Computed values

When a free-standing (100) film of 6 cation layers cut from antipolar orthorhombic (Pbca) Hf0.5Zr0.5O2 (indexed on a 10.0 × 5.2 × 5.1 Å cell, Hf and Zr in alternate planes, with 2 H2O taken up on each face per 27 Å² cell) is calculated with one-shot HSE06 on r2SCAN+rVV10 orbitals and geometries (remark: not checked against measurements; sensitive to the arrangement of H), the change in ionization potential relative to the bare film (from the bulk VBM, averaged over both surfaces) is -0.50 eV.

When a freestanding polar orthorhombic (Pmn2_1) HfO2 (110) slab with 5 cation layers (H2O adsorbed on both surfaces at 4 per 47 Å² each, indexed to lattice parameters 3.4, 5.1 and 3.8 Å) is calculated with one-shot HSE06 on r2SCAN+rVV10 orbitals and geometries (remark: not checked against measurements; sensitive to the arrangement of H), the change in ionization potential relative to the bare film (from the bulk VBM, averaged over both surfaces) is -1.34 eV.

When a free-standing (100) slab of nonpolar orthorhombic (Pbcn) ZrO2 with 6 cation layers (H2O adsorbed on both surfaces at 2 per 29 Å² each, indexed to lattice parameters 5.0, 5.6 and 5.2 Å) is calculated with one-shot HSE06 on r2SCAN+rVV10 orbitals and geometries (remark: not checked against measurements; the Pbcn crystal isn't quite a minimum; sensitive to the arrangement of H), the change in ionization potential relative to the bare film (from the bulk VBM, averaged over both surfaces) is -1.95 eV.